Simulation summary

IrO₂ [P4₂/mnm, no. 136], cobalt substitutional on oxygen (CoO); PBEsol on r2SCAN geometries (remark: not checked against measurements); solution energy of Co relative to bulk Co and O₂ 5.16 eV
NbSi2 [P6222], interstitial Ag; optB86b-vdW on r2SCAN geometries (remark: not checked against measurements); dissolution energy of Ag, referenced to bulk Ag 4.74 eV
MoC [P-6m2, no. 187], V_Mo–F complex, F at Mo vacancy, 5 Mo and 4 C neighbours, host C displaced off lattice sites, vacancy formation included, F from HF releasing H₂, elemental Mo reference; PBEsol on rescaled r2SCAN geometries (remark: not checked against measurements); solution energy E_sol excluding zero-point energy 7.48 eV; solution energy E_sol with r²SCAN ZPE 7.43 eV
TiAlN2 [I41/amd], interstitial Ta, an ordered alloy; r2SCAN meta-GGA (remark: not checked against measurements; it pushes an atom of Al off its site); dissolution energy of Ta, referenced to bulk Ta 9.04 eV
Ni₃Si [Pm-3m, no. 221], V_Si–Ar complex, 12 Ni neighboring Ar, counting the cost of forming the Si vacancy, chemical potentials from gas-phase Ar and elemental Si; RPBE on rescaled r2SCAN geometries (remark: not checked against measurements); solution energy E_sol excluding zero-point energy 8.74 eV; solution energy E_sol with r²SCAN ZPE 8.77 eV
WSi₂ [I4/mmm, no. 139], rhodium in an interstitial position (Rhᵢ); PBEsol on r2SCAN geometries (remark: not checked against measurements; may not be converged with the cell's size); dissolution energy of Rh, referenced to bulk Rh 3.83 eV
Ti₂AlC [P6₃/mmc, no. 194], nickel substitutional on carbon (NiC); optB86b-vdW on r2SCAN geometries (remark: not checked against measurements); dissolution energy of Ni with bulk Ni and diamond as reference states 3.13 eV
CoSi [P2₁3, no. 198], V_Si–N complex, N neighboring 3 Co, incl. Si vacancy formation, μ_N from N₂(g), μ_Si from pure Si; r2SCAN meta-GGA (remark: not checked against measurements); solution energy E_sol excluding zero-point energy 3.95 eV; solution energy E_sol including zero-point energy 3.96 eV
Os [P63/mmc], Nb on Os's site; PBEsol on r2SCAN geometries (remark: not checked against measurements); dissolution energy of Nb, referenced to bulk Nb -0.49 eV
RhSi [Pnma], Ta on Si's site, rich limits set by the pure elements or spontaneous vacancies, ignoring other compounds; optB86b-vdW on r2SCAN geometries (remark: not checked against measurements); Ta impurity formation energy in the Rh-rich limit, referenced to bulk Ta 0.50 eV; Ta impurity formation energy in the Si-rich limit, referenced to bulk Ta 2.07 eV
IrAl [Pm-3m], Cr on Ir's site; r2SCAN meta-GGA (remark: not checked against measurements; the ideal crystal is unstable in this method); defect formation energy of dissolved Cr, chemical potentials fixed by bulk Cr and bulk Ir 1.60 eV
ZrB2 [P6/mmm], interstitial Au; PBEsol on r2SCAN geometries (remark: not checked against measurements; may not be converged with the cell's size; it pushes an atom of B off its site); dissolution energy of Au, referenced to bulk Au 8.96 eV
gold interstitial in amorphous HfSiO₄, charge state 0, averaged over the lowest-energy site in each cell; HSE06 on r2SCAN geometries (remark: not checked against measurements; a learned potential made the glass); solution energy relative to a free Au atom -0.25 eV
PtAl₂ [Fm-3m, no. 225], V_Al–P complex, P coordination: 4 Pt + 6 Al, incl. E_f of the Al vacancy, μ_P from P2(g), μ_Al from elemental Al; r2SCAN+rVV10 on rescaled r2SCAN geometries (remark: not checked against measurements); solution energy E_sol excluding zero-point energy -0.28 eV; solution energy E_sol with r²SCAN ZPE -0.26 eV
ScAl [Pm-3m], Fe on Al's site; optB86b-vdW on r2SCAN geometries (remark: not checked against measurements); defect formation energy of dissolved Fe, chemical potentials fixed by bulk Fe and bulk Al 0.48 eV
zinc interstitial in amorphous Ru₈₀P₂₀, relaxed from the largest voids, site-averaged; PBEsol on r2SCAN geometries (remark: not checked against measurements; a learned potential made the glass); E_sol (ref. bulk Zn) 0.46 eV
TiSi [Pnma], Ge on Ti's site; optB86b-vdW on r2SCAN geometries (remark: not checked against measurements); defect formation energy of dissolved Ge, chemical potentials fixed by bulk Ge and bulk Ti 4.03 eV
HfC [Fm-3m, no. 225], gallium substitutional on carbon (GaC), chemical potentials bounded by the elemental phases or spontaneous vacancy formation, competing compounds not considered; r2SCAN meta-GGA (remark: not checked against measurements); Ga impurity formation energy in the Hf-rich limit, referenced to bulk Ga 2.68 eV; Ga impurity formation energy in the C-rich limit, referenced to bulk Ga 4.12 eV
ZrN [Fm-3m], Be on Zr's site; r2SCAN meta-GGA (remark: not checked against measurements); defect formation energy of dissolved Be, chemical potentials fixed by bulk Be and bulk Zr 2.95 eV
Hf [P6₃/mmc, no. 194], carbon in an interstitial position (Cᵢ), C at the most stable site, with 6 Hf neighbors, diamond reference; PBEsol on rescaled r2SCAN geometries (remark: the same calculation in r2SCAN missed its lab check on heats of solution); solution energy E_sol excluding zero-point energy -1.80 eV
IrSi [Pnma], interstitial Sb; PBEsol on r2SCAN geometries (remark: not checked against measurements; it pushes an atom of Si off its site); dissolution energy of Sb, referenced to bulk Sb 3.10 eV
Ni₂Al₃ [P-3m1, no. 164], zirconium substitutional on nickel (ZrNi), chemical potentials bounded by the elemental phases or spontaneous vacancy formation, competing compounds not considered; optB86b-vdW on r2SCAN geometries (remark: not checked against measurements); Zr impurity formation energy in the Ni-rich limit, referenced to bulk Zr 2.66 eV; Zr impurity formation energy in the Al-rich limit, referenced to bulk Zr 1.11 eV
boron-doped amorphous silica (4 B per 15 Si, Si₃₀B₈O₇₂ supercell), one HF molecule, most stable location in one simulation box, center-to-nearest-atom distance in undisturbed glass: 2.64 Å, shortest contact: H···O 1.69 Å; PBE0-D3(BJ) on r2SCAN+rVV10 geometries (remark: not checked against measurements; the glass is a bond-switching model); solution energy E_sol (gas-phase reference, negative = bound) -0.45 eV
TiB₂ [P6/mmm, no. 191], V_Ti–C complex, C with 3 B neighbours, host B displaced off lattice sites, vacancy formation included, C from CH₄ releasing H₂, removed Ti referenced to the pure element; r2SCAN+rVV10 on rescaled r2SCAN geometries (remark: not checked against measurements); solution energy E_sol excluding zero-point energy 9.15 eV; solution energy E_sol with r²SCAN ZPE 8.60 eV
isolated Y atom dissolved in sp²-bonded a-BN, q = +3 e, Fermi level in mid-gap, arithmetic mean over the global-minimum sites of the cells; HSE06 on r2SCAN geometries (remark: not checked against measurements; the glass is a bond-switching model; the glass settled further in some cells); solution energy relative to a free Y atom -4.98 eV
an extra Ga atom in amorphous Ta39Al14N47, relaxed from the largest voids, mean over sites; PBEsol on r2SCAN geometries (remark: not checked against measurements; a learned potential made the glass); E_sol (ref. bulk Ga) 1.48 eV
AuAl₂ [Fm-3m, no. 225], V_Au–He complex, He with 8 Al and 5 Au neighbors, including vacancy formation, chemical potentials from gaseous He and pure Au; PBEsol on rescaled r2SCAN geometries (remark: not checked against measurements; a site further from the vacancy may bind it more); solution energy E_sol excluding zero-point energy 3.87 eV; solution energy E_sol with r²SCAN ZPE 3.96 eV
W₂N [I4₁/amd, no. 141], hafnium substitutional on tungsten (HfW); PBEsol on r2SCAN geometries (remark: not checked against measurements; the host's order may not be its lowest); defect formation energy of dissolved Hf, chemical potentials fixed by bulk Hf and bulk W -2.20 eV
one excess Mo atom in hydrogenated a-SiN at 20 at.% H, q = +1 e, Fermi level in mid-gap, arithmetic mean over the global-minimum sites of the cells; PBEsol on r2SCAN geometries (remark: not checked against measurements; the glass is a bond-switching model); E_sol (ref. bulk Mo) 2.94 eV; solution energy relative to a free Mo atom -4.17 eV
W₂C [P-31m, no. 162], V_W–F complex, F coordinated by 3 W and 1 C, vacancy formation energy included, F referenced to F₂ gas and removed W to elemental W; r2SCAN meta-GGA (remark: not checked against measurements); solution energy E_sol excluding zero-point energy -0.66 eV; solution energy E_sol including zero-point energy -0.64 eV
an extra Fe atom in organosilicate glass (SiCOH) with one methyl group to each Si, charge 0, mean over cells' lowest sites; r2SCAN+rVV10 on r2SCAN geometries (remark: not checked against measurements; the glass is a bond-switching model); E_sol (ref. bulk Fe) 3.29 eV; solution energy relative to a free Fe atom -1.60 eV
RuAl [Pm-3m, no. 221], potassium substitutional on aluminum (KAl), chemical potentials bounded by the elemental phases or spontaneous vacancy formation, competing compounds not considered; PBEsol on r2SCAN geometries (remark: not checked against measurements); K impurity formation energy in the Ru-rich limit, referenced to bulk K 6.51 eV; K impurity formation energy in the Al-rich limit, referenced to bulk K 7.76 eV